DFT results

NbRh2Pt (P4/mmm), Ta-on-Nb substitution (TaNb), on 1 of 8 sublattice sites by r²SCAN → substitutional energy -0.27 eV
tetragonal SrCuO2, Ca-on-Sr substitution (CaSr), on 1 of 8 sublattice sites by TM (remark: doubtful: it includes the strain energy of another functional's geometry) → substitutional energy -0.12 eV
NaTlCdTe2 (C2/m), In substituting for Cd, 1 in 6 by HSE (remark: doubtful: it includes the strain energy of another functional's geometry) → substitutional energy 0.88 eV
BeHg3Te4 (P-43m), Ga substituting for Hg, 1 in 12 by HSE (remark: doubtful: it includes the strain energy of another functional's geometry) → substitutional energy 0.62 eV
Ca2IrAgC (P4/mmm), Pt-on-Ag substitution (PtAg), on 1 of 6 sublattice sites by LDA (remark: doubtful: it includes the strain energy of another functional's geometry) → substitutional energy -0.41 eV
CdZnSeTe (Pmn21), In-on-Zn substitution (InZn), on 1 of 8 sublattice sites by r²SCAN → substitutional energy 1.09 eV
In6GaP7 (P1), Se-on-P substitution (SeP) (site 2 of 4), on 1 of 14 sublattice sites by GGA-PBEsol (remark: doubtful) → substitutional energy 0.17 eV
Sn3Ge6Si (Cm), Al substituting for Ge (site 2 of 6), 1 in 18 by TPSS (remark: doubtful: it includes the strain energy of another functional's geometry) → substitutional energy 0.14 eV
kotulskite (PdTe) (P63/mmc), Nb-on-Pd substitution (NbPd), on 1 of 16 sublattice sites by optB88-vdW (remark: doubtful: it includes the strain energy of another functional's geometry) → substitutional energy 0.46 eV
MoCr4Pt (F-43m), Mn-on-Cr substitution (MnCr), on 1 of 16 sublattice sites by r²SCAN → substitutional energy -0.11 eV
LuAuSi (P-6m2), Ge-on-Si substitution (GeSi), on 1 of 8 sublattice sites by r²SCAN → substitutional energy 0.05 eV
LaSc2Rh9 (C2/m), Co-on-Rh substitution (CoRh) (12-fold site), on 1 of 27 sublattice sites by HSE (remark: doubtful: it includes the strain energy of another functional's geometry) → substitutional energy 0.03 eV
NaCuHf2Se5 (P21/m), Zn-on-Cu substitution (ZnCu), on 1 of 4 sublattice sites by optB88-vdW (remark: doubtful: it includes the strain energy of another functional's geometry) → substitutional energy 0.23 eV
ordered Ga0.5Al0.5P (C2), Hg-on-Al substitution (HgAl) (site 2 of 3), on 1 of 9 sublattice sites by r²SCAN → substitutional energy 2.70 eV
Cu, Bi on a lattice site (BiCu), on 1 of 27 sublattice sites by r2SCAN+SOC (remark: doubtful: it includes the strain energy of another functional's geometry) → substitutional energy 2.11 eV
Ag2Cu3In (P3m1), Mg-on-Ag substitution (MgAg) (site 3 of 4), on 1 of 16 sublattice sites by r²SCAN → substitutional energy -0.52 eV
ScZrP2 (R-3m), Ta substituting for Zr, 1 in 7 by HSE → substitutional energy 1.95 eV
Ba5La3S8 (R-3m), Cl-on-S substitution (ClS) (next to 4 Ba and 2 La), on 1 of 16 sublattice sites by SG4 (remark: doubtful: it includes the strain energy of another functional's geometry) → substitutional energy 0.52 eV
Zr3Pt4Si4 (C2/m), Bi substituting for Si (next to 6 Pt and 3 Zr), 1 in 12 by HSE (remark: doubtful: it includes the strain energy of another functional's geometry) → substitutional energy 3.06 eV
YSc2InN (P2/m), Ti-on-Sc substitution (TiSc), on 1 of 12 sublattice sites by r2SCAN+SOC (remark: doubtful: it includes the strain energy of another functional's geometry) → substitutional energy 0.93 eV
wurtzstannite Cu2ZnGeS4, Ir-on-Zn substitution (IrZn), on 1 of 4 sublattice sites by r²SCAN → substitutional energy 3.15 eV
Zr5InPb3 (P63/mcm), Na-on-Zr substitution (NaZr) (7-fold site), on 1 of 20 sublattice sites by SevenNet-0 (machine-learned potential) → substitutional energy 0.95 eV
Cu2MnGeS4 (I-42m), Cd substituting for Cu, 1 in 8 by optPBE-vdW (remark: doubtful: it includes the strain energy of another functional's geometry) → substitutional energy 0.11 eV
Zr2TiSe3Te3 (P3m1), P substituting for Se (site 3 of 3), 1 in 12 by LDA (remark: doubtful: it includes the strain energy of another functional's geometry) → substitutional energy 1.53 eV